Calculated properties

Calculations on an O vacancy with added S near the interface of amorphous La2O3 on amorphous SiO2 (1.8 Å into the amorphous La2O3 from interface 1) with HSE (remark: one site in one model; a metastable level; the passivant doesn't stay bonded at the defect; the defect moves or rebonds away from this site; includes a wider rearrangement of the stack; an unsure charge correction; its depth differs with its charge; this method missed its lab check) yield a (+6/+5) charge transition level above the a-La2O3 VBM of 3.63 eV.